First-principles data

Formula	Space group	Theory	Remark	Enthalpy of mixing ΔH$_{mix}$ from the Cm end members Li$_2$CdGeSe$_3$Te and Ag$_2$CdGeSe$_3$Te [meV per atom]
LiAg3Cd2Ge2Se6Te2	P1	mBEEF	doubtful: it includes the strain energy of another functional's geometry	0.221